InGaZnO$_{4}$ quenched into the amorphous state at 270 K ps⁻¹, O atom (bonded to 1 In, 1 Ga and 1 Zn; 2.68 Å from the defect) at an O vacancy holding one H (charge -1; as H on metal; the missing O was bonded to 2 In, 1 Ga and 1 Zn; nearest metals In at 1.9 Å, Ga at 1.9 Å, Zn at 2.0 Å, In at 2.7 Å and Ga at 3.6 Å) | HSE06 on r2SCAN geometries (remark: such values missed their lab check; a learned potential made the glass; it may ionize in a larger cell; metals trap two of the electrons, and in HSE06 such forms are almost never as stable as charge +1) | ¹⁷O quadrupolar coupling constant C_Q: 4.10 MHz